InSc2Te6Tl3 (space group C2/m, No. 12) by r²SCAN+rVV10 => average atomic basin volume of thallium from Bader analysis 31.3 Å^3, average atomic basin volume of scandium from Bader analysis 12.1 Å^3, average atomic basin volume of indium from Bader analysis 19.7 Å^3, average atomic basin volume of tellurium from Bader analysis 40.3 Å^3
Al6Mn6Sc (space group Imm2, No. 44) by r2SCAN => average atomic basin volume of scandium from Bader analysis 11.9 Å^3, average atomic basin volume of manganese from Bader analysis 16.7 Å^3, average atomic basin volume of aluminum from Bader analysis 14.0 Å^3
YScPt2 (space group P21/m) by r2SCAN => average atomic basin volume of yttrium from Bader analysis 14.7 Å^3, average atomic basin volume of scandium from Bader analysis 10.3 Å^3, average atomic basin volume of platinum from Bader analysis 27.2 Å^3
Rh4YZr3 (space group R-3m, No. 166) by r2SCAN => average atomic basin volume of yttrium from Bader analysis 15.7 Å^3, average atomic basin volume of zirconium from Bader analysis 13.8 Å^3, average atomic basin volume of rhodium from Bader analysis 23.5 Å^3
FeAsS (space group Pmn21) by r2SCAN => average atomic basin volume of iron from Bader analysis 10.0 Å^3, average atomic basin volume of arsenic from Bader analysis 17.1 Å^3, average atomic basin volume of sulfur from Bader analysis 17.1 Å^3
Hf2NiS4 (space group Fd-3m, No. 227) by r2SCAN => average atomic basin volume of nickel from Bader analysis 13.4 Å^3, average atomic basin volume of hafnium from Bader analysis 12.4 Å^3, average atomic basin volume of sulfur from Bader analysis 23.7 Å^3
NbNiPt2 (space group Pmmn, No. 59) by r2SCAN => average atomic basin volume of niobium from Bader analysis 11.7 Å^3, average atomic basin volume of nickel from Bader analysis 11.1 Å^3, average atomic basin volume of platinum from Bader analysis 17.6 Å^3
Ca2PbSnTe4 (space group P4/mmm) by r²SCAN+rVV10 => average atomic basin volume of calcium from Bader analysis 15.1 Å^3, average atomic basin volume of lead from Bader analysis 26.8 Å^3, average atomic basin volume of tin from Bader analysis 25.9 Å^3, average atomic basin volume of tellurium from Bader analysis 44.6 Å^3
NiO22Sr2V11 (space group Pm, No. 6) by r²SCAN+U => average atomic basin volume of strontium from Bader analysis 16.3 Å^3, average atomic basin volume of nickel from Bader analysis 9.8 Å^3, average atomic basin volume of vanadium from Bader analysis 7.4 Å^3, average atomic basin volume of oxygen from Bader analysis 11.7 Å^3
Ba6PTe2I3 (space group C2/m) by r²SCAN+rVV10 => average atomic basin volume of barium from Bader analysis 30.7 Å^3, average atomic basin volume of phosphorus from Bader analysis 44.7 Å^3, average atomic basin volume of tellurium from Bader analysis 53.9 Å^3, average atomic basin volume of iodine from Bader analysis 53.5 Å^3
12L-perovskite Ba4CeIr3O12 by r2SCAN => average atomic basin volume of barium from Bader analysis 23.0 Å^3, average atomic basin volume of cerium from Bader analysis 14.9 Å^3, average atomic basin volume of iridium from Bader analysis 11.6 Å^3, average atomic basin volume of oxygen from Bader analysis 12.8 Å^3
O6Sc3Zr (space group P2_1/m, No. 11) by r2SCAN => average atomic basin volume of scandium from Bader analysis 8.4 Å^3, average atomic basin volume of zirconium from Bader analysis 11.2 Å^3, average atomic basin volume of oxygen from Bader analysis 12.4 Å^3